Simulation summary

We ran DFT-HSE06 on substitutional technetium on the gallium site in zincblende gallium phosphide (lowest-energy configuration for each charge state) (remark: it may have changed its form; not checked against measurements) and found that its ΔE<sub>form</sub> (+1% strain, uniaxial stress ∥ [110], q = -1, E<sub>F</sub> at VBM, most stable orientation) is -74 meV.
When the reaction Ni(tmeda)Cl2(g) + 3/2 [Al(N(CH3)2)3]2(g) → NiAl(s) + 2 Al(N(CH3)2)2Cl(g) + tmeda(g) + 5 CH3NCH2(g) + 5/2 H2(g) (tmeda: tetramethylethylenediamine) is calculated with ωB97M(2) with measured sublimation enthalpies and rev-vdW-DF2's formation energy of the solid (remark: the same calculation in ωB97M-V missed its lab check), the 298 K reaction enthalpy is 7.88 eV.
We ran optB88-vdW//rev-vdW-DF2 on the dissociation of adsorbed CH<sub>3</sub>CH<sub>2</sub>OH into adsorbed CH<sub>2</sub>CH<sub>2</sub>OH and H on I-precovered Mo(110) (5.3 I atoms per nm²) (periodic surface cell of 1.12 square nanometres) (remark: the same calculation in rev-vdW-DF2 missed its lab check on clean surfaces' barriers; the barrier may be too high, as the path starts above the reactants' lowest state) and found that its reverse reaction barrier with respect to separately adsorbed products is 0.99 eV, its apparent activation energy relative to the gas-phase reactant is 0.39 eV and its transition-state destabilisation relative to the clean surface, both energies referenced to the gas (positive = less stable) is 0.64 eV.
We ran PBEsol on r2SCAN+rVV10 geometries on a free-standing (101) film of 6 cation layers cut from anatase (I41/amd) TiO2 (2×1 cell, bare, doped with 2 Gd for Ti and 1 O vacancy per 39 Å² cell, dopants in the middle layers) (remark: not checked against measurements) and found that its solution energy (taking up bixbyite Gd2O3 and giving off rutile TiO2) is 0.939 eV per Gd and its magnitude of the dopant-induced change in the vacuum potential step across the slab is 0.24 eV.
We ran HSE06 ΔSCF on r2SCAN geometries on Te on Si's site next to Te on Si's site in diamond cubic Si (Fd-3m) (charge +2, atom: Si with 3 Si at 2.33 to 2.35 Å and 1 Te at 2.58 Å, 2.6 Å from the defect) (remark: such values missed their lab check; one k-point can split like atoms by about 0.3 eV; the frozen core may make Si's shifts 10 to 20% too large) and found that its binding-energy shift of the Si 2p photoemission peak from its position in the defect-free material is 1.11 eV.
We ran HSE06 on r2SCAN geometries on an In atom (bonded to 5 O; to 6 O without the defect; 3.01 Å from the defect) at interstitial H (charge -1; as H on metal; nearest metals In at 1.7 Å, In at 2.0 Å, In at 3.0 Å, In at 3.3 Å and In at 3.4 Å) in amorphous InGaO_x (In/Ga = 3/1) (remark: such values missed their lab check, which had only other elements; a learned potential made the glass; usually not the lowest form at this charge) and found that its C_Q(¹¹⁵In) is -223 MHz.
When the reaction MoCl5(g) + 13/6 SiH3CH3(g) → MoSi2(s) + 1/6 SiCl3CH3(g) + 2 CH4(g) + 9/2 HCl(g) is calculated with ωB97M-V with measured sublimation enthalpies and rev-vdW-DF2's formation energy of the solid (remark: this method missed its lab check), the 298 K reaction enthalpy is -3.64 eV.
When rhenium diffusion via vacancies in orthorhombic titanium disilicide (Cmcm, no. 63) (on the Ti site, paired with a V_Ti, axes a < c < b) is calculated with PBEsol on r2SCAN geometries (remark: the same calculation in r2SCAN missed its lab check; an upper bound), the activation energy of diffusion at a fixed vacancy concentration is 4.40 eV.
When an In atom (bonded to 5 O; 3.23 Å from the defect) at an O vacancy holding two H (charge 0; as two H on metals; the missing O was bonded to 1 In and 2 Zn; nearest metals Zn at 2.0 Å, In at 2.0 Å, Zn at 2.3 Å, In at 3.2 Å and Ga at 3.5 Å) in amorphous InGaZnO_x (In/Ga/Zn molar ratio 3/1/2) is calculated with DFT-r2SCAN (remark: not checked against measurements; a learned potential made the glass; with the core hole its sign may differ), the initial-state ΔBE(In 1s) vs. the In mean in the defect-free film is 0.44 eV and the initial-state contribution to the In 1s binding energy shift, referenced to the same atom with no defect present is 0.04 eV.
When the metal atom (of those within 4 Å) whose 1s level changes most at interstitial H (charge +1) in glassy Ga<sub>2</sub>O<sub>3</sub> is calculated with HSE06 ΔSCF on r2SCAN geometries (remark: not checked against measurements; a learned potential made the glass; without the cell's charged background, about 0.2 eV higher per unit of positive charge; some sites include a lasting rearrangement of the glass), the Ga 2p BE shift vs. the defect-free film's Ga mean (average of 31 Ga sites) is 0.28 eV, the lowest shift in Ga 2p core-electron binding energy (ΔCEBE) among 31 gallium sites, measured from the gallium mean in the defect-free film is -0.49 eV, the Ga 2p BE shift vs. the defect-free film's Ga mean (highest of 31 sites occupied by Ga) is 0.81 eV, the mean Ga 2p core-level binding-energy shift over the 14 sites bonded to 4 O (relative to the Ga mean in the defect-free film) is 0.41 eV, the mean Ga 2p core-level binding-energy shift over the 14 sites bonded to 5 O (relative to the Ga mean in the defect-free film) is 0.23 eV and the mean Ga 2p core-level binding-energy shift over the 3 sites bonded to 6 O (relative to the Ga mean in the defect-free film) is -0.12 eV.
When one Br atom on free-standing graphene with a single C vacancy whose 3 rim atoms are replaced by N is calculated with rev-vdW-DF2 on r2SCAN+rVV10 geometries (remark: r2SCAN+rVV10 missed the one such barrier measured; bonds of the sheet break open; the atom probably desorbs more easily than it passes; partly strain, at r2SCAN+rVV10's lattice constant), the penetration barrier through the sheet from the landing site is 6.06 eV and the activation energy for passage through the sheet from the lowest-energy site is 6.06 eV.
When zirconium diffusion via vacancies in tetragonal Ti<sub>2</sub>CN (I4<sub>1</sub>/amd, no. 141) (alloy with ordered site occupancy, diffusing atom at a Ti lattice site, forming a pair with a missing Ti atom) is calculated with optB86b-vdW on r2SCAN geometries (remark: not checked against measurements; activation energies built on it missed their lab check), the migration barrier E<sub>m</sub> (∥ [100]) is 4.67 eV, the upper bound on the migration barrier for three-dimensional diffusion is 4.98 eV and the highest saddle-point energy for solute jumps, relative to the most stable solute–vacancy pair is 4.22 eV.
We ran r2SCAN molecular dynamics on the recoil ejection of AlO from the surface of (110)-oriented aluminum with 4.4 × 10¹⁴ oxygen atoms/cm² added to its bare surface (recoil of 11.85 eV along the outward normal given to the entire AlO group with the ligands it shares with neighbours, 1 Al–Al, 3 Al–O and 1 O–Al surface bonds, Al 0.94 Å beneath the top atom, cell area 0.90 nm², 0 K, one trajectory) and found that its θ of ejected Al<sub>2</sub>O (from the normal, on clearing the surface) is 28 °, its in-plane centre-of-mass kinetic energy of the Al<sub>2</sub>O group as it comes free is 0.15 eV, its KE_rot + KE_vib of Al<sub>2</sub>O as it clears the surface is 1.95 eV, its kinetic energy E<sub>k</sub> of the slab as the Al<sub>2</sub>O comes free of the surface is 1.83 eV and its greatest atomic displacement in the substrate at the instant the recoiling Al<sub>2</sub>O escapes is 2.27 Å.
We ran r2SCAN+rVV10 on r2SCAN geometries on cleavage on the (10-10) plane of Y (P63/mmc) (cut between atomic planes 2.13 Å apart) (remark: not checked against measurements) and found that its work of cleavage into two relaxed (1×1) surfaces is 2.30 J m-2, its sum of the unrelaxed surface energies of the two cleavage faces (γ<sub>1</sub> + γ<sub>2</sub>) is 2.38 J m-2 and its critical stress σ<sub>c</sub> for rigid cleavage, estimated at the r²SCAN peak-stress opening is 9.48 GPa.
We ran rev-vdW-DF2 on Hf(CH<sub>3</sub>)(a) → Hf(a) + CH<sub>3</sub>(a) on the (100) face of HfN exposing both Hf and N and found that its hafnium-carbon distance in the activated complex (bond being broken) is 3.83 Å, its TS imaginary mode frequency with a frozen slab (absolute value) is 155 cm^-1, its net Bader charge on the adsorbate in the activated complex is -0.39 e and its ΔZPE‡ (forward) is -0.01 eV.
We ran r2SCAN with HSE06 band edges on substitutional calcium on the magnesium site in orthorhombic ordered Mg<sub>0.5</sub>Zn<sub>0.5</sub>O (Pmc2<sub>1</sub>, no. 26) (ordered compound, μ<sub>i</sub> set to the pure elements) (remark: not checked against measurements) and found that its defect formation energy E^f for a mid-gap Fermi level is 0.01 eV and its equilibrium charge state for a mid-gap Fermi level is 0.00 e.
When the reaction Si-H + CH3OH → Si-OCH3 + H2 of one molecule with one Si-H bond in hydrogenated amorphous silicon-carbon alloy (a-SiC:H) with 42 at.% H (model composition Si<sub>40</sub>C<sub>44</sub>H<sub>60</sub>) (attack at Si bearing 1 H and 3 C, leaving H attached to 1 Si, one 1.48 Å bond chosen as representative) is calculated with transition-state theory on r2SCAN+rVV10 (remark: not checked against measurements; the glass is a bond-switching model; no tunnelling or back reaction), the log10 of the frequency factor in s⁻¹ at 25 °C, zero-point term included is 14.6, the log10 of the reaction rate constant k in s⁻¹ at 400 °C, starting from the molecular precursor state beside the bond is -5.4, the lg r at 400 °C (reaction frequency r per bond in s⁻¹, gas uptake equilibrated at 1 bar) is -14.4, the log10 of the frequency factor in s⁻¹ at 400 °C, zero-point term included is 13.3, the log10 of the reaction rate constant k in s⁻¹ at 900 °C, starting from the molecular precursor state beside the bond is 2.2 and the lg r at 900 °C (reaction frequency r per bond in s⁻¹, gas uptake equilibrated at 1 bar) is -6.5.
We ran HSE06 on r2SCAN geometries on an O atom (bonded to 2 In and 2 Zn; 2.85 Å from the defect) at an O vacancy with one H 4.6 Å away (charge -1; as H on metal; the missing O was bonded to 3 In and 1 Zn; the metals nearest to the vacant site are In at 1.7 Å, In at 2.3 Å, In at 2.5 Å, In at 2.5 Å and Zn at 3.5 Å) in amorphous InZnO_x (In/Zn = 1/1) (remark: such values missed their lab check; a learned potential made the glass; it may ionize in a larger cell; metals trap two of the electrons, and in HSE06 such forms are almost never as stable as charge +1) and found that its ¹⁷O QCC (C_Q) is -1.64 MHz.
We ran DFT-r2SCAN on the beryllium-nitrogen pair (Be<sub>Ga</sub>–N<sub>As</sub>) in zincblende gallium arsenide (charge -1, C3v symmetry, local vibrational mode: the highest of 4, shared by the defect's N and Be) and found that its harm. freq. is 531 cm^-1, its harmonic frequency calculated in the 64-atom host supercell with one k-point is 541 cm^-1 and its localised-mode wavenumber in the harmonic approximation for ¹⁵N rather than ¹⁴N on the defect's N site is 520 cm^-1.
We ran BEEF-vdW on rev-vdW-DF2 geometries on an ordered monolayer of the thiol C6H6S (R-SH → RS* + ½ H2, R = phenyl) on bare ZrN(100) surface (areal density 4.77 nm⁻², 2-molecule supercell) (remark: not checked against measurements) and found that its average reaction energy per adsorbate (uncoated surface and gas as reference, negative = favourable) is -1.62 eV and its φ (uncoated substrate) is 2.73 eV.
We ran ωB97X-D3(BJ) on an intermediate in the gas-phase formation of RhH(CO)<sub>2</sub> and GeH<sub>3</sub>Cl from RhCl(CO)<sub>2</sub> and GeH<sub>4</sub> via ligand exchange (spin singlet, Rh-Cl retained and Rh-H formed, other reacting bonds absent) and found that its S − S(separated reactants) at 298 K and 1 bar is -141.9 J/(mol K), its Rh···Ge separation in the additional bonding contact between the reactants is 2.40 Å, its Mayer bond order of the additional Rh–Ge bond between the two reactants is 0.86 and its Hirshfeld partial charge summed over the first reactant's atoms is 0.03 e.
We ran HSE06 ΔSCF on r2SCAN+rVV10 geometries on a Si atom (in C6H18ClInSbSi2; bonded to 3 C and Sb; one of 2 alike) of the adsorbed product of the step O-InCl2* + Sb(SiMe3)3 → O-InCl(Sb(SiMe3)2)* + SiMe3Cl (earlier: InCl3 monomer binds at O-H and loses Cl as HCl) on α-cristobalite SiO2(101) with 4.9 single silanols per nm² (coverage 0.61 per nm²) (remark: not checked against measurements; the product may have lower forms; less sure, as electrons probably drifted into a level that the hole pulls down) and found that its core-level Si 2p3/2 binding-energy shift (relative to Si bonded to 3 C and Sb in gaseous Sb(SiMe3)3) is 0.31 eV.
We ran DFT-r2SCAN on a Zn atom (bonded to 4 O at 1.93 to 2.00 Å) in amorphous GaZnO_x (Ga/Zn = 1/5) (defect-free, melt-quenched sample 7) (remark: such values missed their lab check; a learned potential made the glass) and found that its QCC C_Q for Zn-67 is 21.2 MHz and its quadrupolar asymmetry parameter η<sub>Q</sub> is 0.48.
We ran RPBE ΔSCF on r2SCAN+rVV10 geometries on a surface Rh atom (bonded to 9 Rh, and to Cl of the adsorbate; 0.1 Å above the adsorbate-free surface's top heavy atom; one of 4 alike) beside intact adsorbed MoCl5 on bare Rh(111) (coverage 1.01 per nm²) (remark: its lab check passed, but had no case like this; includes a rearrangement of the slab) and found that its Rh 3d5/2 binding energy (referenced to the Fermi level, calibrated to one measured line) is 306.87 eV and its Rh 3d5/2 CLS relative to the substrate component is -0.34 eV.